First-principles data

Ag4TiTe4 (space group I-42m), -3% biaxial strain in the (110) plane / DFT (PBEsol) (remark: without LO-TO splitting) / highest-frequency Γ mode without LO–TO splitting 264 cm-1
Ti2SiN (space group R-3m) / PET-OMAD-S (machine-learned potential) (remark: without LO-TO splitting) / highest-frequency Γ mode without LO–TO splitting 606 cm-1
PbSi3CGe3 (space group Amm2) / HSE06 hybrid DFT (remark: without LO-TO splitting) / highest-frequency Γ mode without LO–TO splitting 638 cm-1
NiTi (space group P21/m), +2.4% shear strain between [100] and [010] / MEAM (force field) (remark: doubtful: it relaxed to a cell whose proportions differ from the given one's by over 8%; without LO-TO splitting) / highest-frequency Γ mode without LO–TO splitting 312 cm-1